Relaxed structures from a DFT study of the aqueous equilibrium [TeO(OH)2(H2O)2] + H3PO4 ⇌ [Te(H2PO4)(OH)3(H2O)] + H2O; ligand, in any protonation state: phosphate

They can include metastable forms and fragments. Learned potentials proposed many of the starting structures.

A dissolved species (7 H, 8 O, 1 P and 1 Te atoms, singlet), relaxed in B3LYP-D4 in a continuum of water:
17
pbc="F F F"
Te -0.089 -0.998 -0.765
O -1.346 -0.4 1.058
P -0.937 0.415 2.296
O 0.313 -0.342 2.95
O -1.964 0.665 3.334
O -0.372 1.814 1.763
O 1.251 -1.414 -2.185
O 0.612 0.846 -0.593
O -1.362 0.078 -2.781
O 1.15 -1.573 0.676
H 0.824 -0.832 2.259
H 0.073 1.694 0.887
H 2.121 -1.007 -2.016
H 0.433 1.364 -1.401
H -2.011 0.733 -2.475
H -0.769 0.57 -3.374
H 2.073 -1.613 0.365

A dissolved species (5 H, 7 O, 1 P and 1 Te atoms, singlet), relaxed in B3LYP-D4 in a continuum of water:
14
pbc="F F F"
Te 0.048 -1.64 -0.335
O 0.048 -0.564 1.586
P -0.017 0.943 1.926
O -1.363 1.501 1.273
O 0.033 1.313 3.356
O 1.185 1.639 1.138
O 1.516 -0.371 -0.684
O -1.456 -0.415 -0.674
O 0.051 -2.251 -2.238
H -1.59 1.006 0.45
H 0.039 -1.53 -2.895
H -1.702 -0.4 -1.619
H 1.757 -0.346 -1.63
H 1.451 1.112 0.346

A dissolved species (9 H, 9 O, 1 P and 1 Te atoms, singlet), relaxed in B3LYP-D4 in a continuum of water:
20
pbc="F F F"
Te -0.155 0.828 0.08
O -1.259 -1.278 -0.241
P -0.621 -2.654 -0.368
O -1.488 -3.833 -0.603
O 0.502 -2.588 -1.5
O 0.199 -2.777 1.026
O 1.058 0.034 -1.303
O 0.761 -0.071 1.571
O -1.466 1.804 2.188
O -0.686 2.56 -1.941
O 1.085 2.352 0.388
H 0.893 -1.675 -1.542
H 0.766 -3.563 1.107
H 1.962 0.384 -1.207
H 0.622 -1.046 1.54
H -0.831 2.008 2.895
H -1.86 2.662 1.956
H 0.088 2.598 -2.527
H -1.386 2.171 -2.49
H 1.818 2.083 0.971

A dissolved species (7 H, 8 O, 1 P and 1 Te atoms, singlet), relaxed in B3LYP-D4 in a continuum of water:
17
pbc="F F F"
Te -0.522 -0.139 -0.019
O 0.261 2.062 1.32
P 1.668 1.641 0.963
O 1.423 0.289 0.085
O 2.595 2.558 0.254
O 2.448 1.117 2.268
O 0.087 -1.647 -1.121
O -0.19 1.229 -2.216
O -0.473 -1.149 1.672
O -2.769 -1.361 -0.059
H -2.667 -2.321 0.057
H -3.21 -1.255 -0.919
H -0.92 1.051 -2.832
H 0.429 -1.455 1.881
H -0.676 -2.12 -1.502
H 0.61 0.941 -2.686
H 1.905 0.561 2.854

A dissolved species with 12 outer waters (29 H, 19 O, 1 P and 1 Te atoms, singlet), relaxed in B3LYP-D4 in a continuum of water:
50
pbc="F F F"
Te 1.376 -1.702 -0.29
O 1.207 -1.092 1.869
P 0.299 -0.169 2.692
O -0.729 0.511 1.677
O -0.434 -0.86 3.802
O 1.15 1.02 3.269
O 2.188 0.058 -0.648
O -0.474 -1.057 -0.339
O 1.23 -2.166 -2.27
H -0.793 -0.05 0.84
H 0.9 -1.421 -2.805
H -0.777 -0.699 -1.242
H 1.669 0.613 -1.302
H 1.835 1.373 2.587
O -1.517 -3.155 2.536
H -1.179 -2.367 3.02
H -2.429 -2.927 2.301
O 0.726 1.579 -2.267
H 0.006 0.999 -2.613
H 1.122 2.025 -3.031
O -0.676 2.703 -0.127
H -0.569 2.044 0.589
H -0.098 2.384 -0.857
O 0.284 5.069 0.829
H 0.008 5.782 0.233
H -0.118 4.244 0.455
O 2.869 1.715 1.495
H 2.862 2.654 1.181
H 2.639 1.156 0.718
O -3.025 1.751 -1.276
H -2.256 2.191 -0.84
H -3.444 2.442 -1.811
O 2.909 4.338 0.735
H 1.975 4.67 0.726
H 3.224 4.448 -0.175
O 0.041 -3.851 0.36
H -0.578 -3.593 1.09
H -0.502 -4.015 -0.44
O -2.547 -2.239 -3.679
H -2.41 -2.356 -4.631
H -1.988 -2.932 -3.25
O -1.412 -0.053 -2.542
H -2.117 0.551 -2.199
H -1.856 -0.788 -3.038
O -0.86 -3.953 -2.326
H -0.652 -4.785 -2.778
H -0.051 -3.391 -2.415
O 0.932 -2.627 5.419
H 0.466 -1.973 4.847
H 1.571 -2.099 5.92

A dissolved species with 12 outer waters (33 H, 21 O, 1 P and 1 Te atoms, singlet), relaxed in B3LYP-D4 in a continuum of water:
56
pbc="F F F"
Te 0.208 0.74 0.554
O -1.036 -1.37 0.143
P -0.398 -2.741 -0.013
O -1.3 -3.891 -0.347
O 0.719 -2.654 -1.149
O 0.378 -2.968 1.359
O 1.398 -0.112 -0.767
O 1.023 -0.305 2.051
O -1.306 1.935 2.592
O -0.168 2.346 -1.467
O 1.433 2.202 1.021
H 1.143 -1.753 -1.137
H 0.913 -3.831 1.436
H 2.228 0.404 -0.992
H 0.84 -1.268 1.952
H -0.874 1.554 3.393
H -0.955 2.849 2.483
H -0.873 2.968 -1.156
H -0.575 1.802 -2.196
H 2.38 1.911 1.181
O -2.905 -3.51 -2.547
H -2.309 -3.718 -1.786
H -2.389 -3.735 -3.336
O 4.006 1.515 1.245
H 4.063 1.347 0.275
H 4.111 0.645 1.659
O -2.829 -0.787 -1.88
H -2.232 -0.914 -1.107
H -2.924 -1.701 -2.234
O -0.287 -6.404 -0.006
H -0.734 -5.534 -0.153
H -0.923 -6.936 0.496
O 2.236 3.439 -2.143
H 2.22 3.676 -3.082
H 1.327 3.096 -1.943
O -0.209 4.347 1.724
H 0.512 3.749 1.435
H -0.841 4.344 0.972
O 1.623 -5.238 1.537
H 2.469 -5.249 1.064
H 1.003 -5.785 0.986
O -3.378 1.837 0.812
H -4.239 2.004 1.223
H -2.741 1.77 1.561
O 0.12 0.563 4.495
H 0.558 0.201 3.689
H 0.805 1.077 4.948
O -2.069 3.925 -0.344
H -2.628 4.544 -0.837
H -2.674 3.237 0.035
O -1.218 0.774 -3.382
H -1.763 1.248 -4.027
H -1.849 0.18 -2.89
O 3.596 1.238 -1.442
H 3.191 2.079 -1.794
H 4.121 0.858 -2.163
